| Crystal | Space group | Method | Volume [Å³/atom] |
|---|---|---|---|
| TiCrAs | P-62m | PBEsol | 13.6 |
| Ti2TcIr | Fm-3m | r2SCAN+rVV10 | 14.6 |
| ordered Zr0.5Ti0.5Ni | Amm2 | r2SCAN | 15.1 |
| DyZnGa | P6_3/mmc | r2SCAN | 19.9 |
| ordered In0.5Ga0.5N | I-42d | HSE06 | 13.3 |
| YCr(BO3)2 | R-3 | r2SCAN+U | 10.2 |
| Ta4Nb8O28ClF3 | Cmmm | HSE06 | 12.2 |
| magnesium diselenite | Pbcn | r2SCAN | 13.4 |